crystal & system & functional & remark & result \\
\hline
Hf atom occupying an Ti site in amorphous Ti$_{35}$Al$_{15}$N$_{50}$ & mean value over the sites sampled & PBEsol on r2SCAN geometries & not checked against measurements; a learned potential made the glass; some hops don't start from their lowest state; only 2 sites gave a value; sites were chosen for an easy hop of the host's atom & impurity–vacancy binding energy with a neighboring V_Ti (positive values mean attraction) 0.26 eV; vacancy-assisted diffusion activation energy measured from the Ti self-diffusion value (difference of migration barriers, less the binding to the vacancy) -0.45 eV \\
Cu atom occupying an Ti site in amorphous Ti$_{42}$C$_{17}$N$_{41}$ & mean value over the sites sampled & r2SCAN & not checked against measurements; a learned potential made the glass; some hops differ from the host atom's; only 2 sites gave a value; sites were chosen for an easy hop of the host's atom & impurity–vacancy binding energy with a neighboring V_Ti (positive values mean attraction) 0.28 eV \\
Ru atom occupying an Ti site in amorphous TiSi & mean value over the sites sampled & RPBE on r2SCAN geometries & not checked against measurements; a learned potential made the glass; some hops differ from the host atom's; sites were chosen for an easy hop of the host's atom & impurity–vacancy binding energy with a neighboring V_Ti (positive values mean attraction) -0.33 eV; vacancy-assisted diffusion activation energy measured from the Ti self-diffusion value (difference of migration barriers, less the binding to the vacancy) 0.23 eV \\
Sb atom occupying an Ti site in amorphous Ti$_{47}$N$_{33}$O$_{20}$ & mean value over the sites sampled & PBEsol on r2SCAN geometries & not checked against measurements; a learned potential made the glass; some hops differ from the host atom's; only 2 sites gave a value; sites were chosen for an easy hop of the host's atom & impurity–vacancy binding energy with a neighboring V_Ti (positive values mean attraction) 0.91 eV \\